Calculated properties

According to r²SCAN, the (1 1 0) facet of LaThN2 (lanthanum thorium nitride) (P4/mmm) has a surface energy of 0.91 J/m².